| compound | space group | case | method | remark | result |
|---|---|---|---|---|---|
| SrMg2P2O8 | R-3 | - | B1WC | - | computed band gap 7.10 eV |
| Cu3Ga3SiSe8 | P-4 | - | r2SCAN | - | computed smallest direct gap 1.210 eV |
| Sr4Ag3Ga | Pmm2 | - | rVV10 | - | density of states within about 0.2 eV of the Fermi level 0.635 states/eV per atom |
| PuGe3 | P4/mmm | - | HSE06 | - | density of states within about 0.4 eV of the Fermi level 0.395 states/eV per atom; largest spin moment on one atom 4.660 μB |
| MgZnIn2 | R-3m | - | r2SCAN | - | computed band gap 0.00 eV |
| AlRhCu2Ni2 | Imm2 | - | optB88-vdW | doubtful: the average over energy may be far from the value at the Fermi level itself, and can even change the other way | density of states within about 0.2 eV of the Fermi level 0.823 states/eV per atom |
| Au4Ag3CdIn | P1 | - | PBEsol | - | volume 17.5 Å³ per atom |
| CsCl-type ScRu | - | - | PBEsol | - | elastic constant C44 47.88 GPa; Poisson's ratio (Hill average) 0.337; longitudinal speed of sound in a polycrystal 5.535 km/s; transverse speed of sound in a polycrystal 2.745 km/s; elastic Debye temperature 364.6 K |
| CuTiO3 | Pnma | - | PBEsol | - | density of states within about 0.4 eV of the Fermi level 0.538 states/eV per atom; spin polarisation near the Fermi level -65.26 %; largest spin moment on one atom 0.573 μB |
| ZrNb2WSe8 | Pmm2 | - | LDA | - | density of states within about 0.4 eV of the Fermi level 0.594 states/eV per atom |
| gamma-SeO2 | Pmc2_1 | strained +5.4% in shear between [001] and [100] | r2SCAN | - | computed smallest direct gap 4.206 eV |
| NiPtAgCuGa4 | Pmm2 | in the unit cell of NiPtAgCuAl4 | SOGGA | - | density of states within about 0.2 eV of the Fermi level 0.318 states/eV per atom |
| MnRhAsO | Pmmn | spins 90° spiral | HSE06 | - | largest spin moment on one atom 4.294 μB |
| Cs2KPb2Cl8 | P-1 | - | r2SCAN | - | formation energy -1.63 eV per atom |
| Hf3ZrPd4Ge4 | Pm | +0.5% (001) biaxial strain | r2SCAN | - | longest distance from Hf to its first shell of neighbours 3.497 Å; strain normal to the (001) plane -0.376 % |
| Al5As4P | I-4 | - | r2SCAN | - | volume 22.4 Å³ per atom |
| CaGaSn | P63/mmc | - | r2SCAN | - | volume 25.6 Å³ per atom |
| Pb3CdS2Se2 | R3m | (11-20)-plane biaxial strain: -2.25%, cell clamped out of plane | TASK | - | electron effective mass 0.27 electron masses |
| Ag2InGaSeTe3 | Cm | Cm site ordering, fraction of unlike pairs = 67% | HSE06 | doubtful: it includes the strain energy of another functional's geometry | energy relative to the P1 order with 67% unlike pairs 20.95 meV/atom |
| Hg2Sn2AsSb3 | Amm2 | - | r2SCAN | - | density of states within about 0.4 eV of the Fermi level 0.225 states/eV per atom; energy relative to the C2 order 41.31 meV/atom |
| WMoIr2Co4 | Amm2 | +0.5% (001) biaxial strain | r2SCAN | - | magnetic moment 0.43 μB per atom |
| Cs2UO2Cl4 | C2/m | +1.5% biaxial strain in the (001) plane | LDA+U | - | energy relative to the unstrained cell 1.018 meV/atom; mean in-plane stress, positive in tension 0.410 GPa |
| Mn2FePtNi2 | P4mm | - | MS1 | - | reflectance at 589 nm 56.87 %; refractive index at 589 nm 3.044; extinction coefficient at 589 nm 3.446; refractive index at 193 nm 1.242; extinction coefficient at 193 nm 1.780 |
| Li14P2N6O3 | P-3 | (0001)-plane biaxial strain: +2.4%, cell clamped out of plane | TPSS | - | electron effective mass 0.59 electron masses |